Calculated properties

| Formula | Case | Functional | Remark | ²⁷Al quadrupolar coupling constant [MHz] | Site spin magnetisation (Voronoi-cell integration) [electrons] |
|---|---|---|---|---|---|
| aluminum nitride (AlN) | gallium replacing aluminum next to lithium replacing aluminum (Ga<sub>Al</sub>–Li<sub>Al</sub>), charge 0, spin 1, about Cs symmetry, nucleus: Al with 4 N at 1.87 to 1.91 Å, 4.62 Å from the atom with the most spin, mean of 2 alike | r2SCAN on HSE06 geometries | - | 4.89 | -0.004 |
| α-aluminum oxide | calcium replacing aluminum (Ca<sub>Al</sub>), charge +2, spin 3/2, about C3 symmetry, nucleus: Al with 6 O at 1.85 to 1.97 Å, 1.88 Å from the atom with the most spin, mean of 3 alike | PBEsol on HSE06 geometries | the ground state is unsure | -1.12 | -0.003 |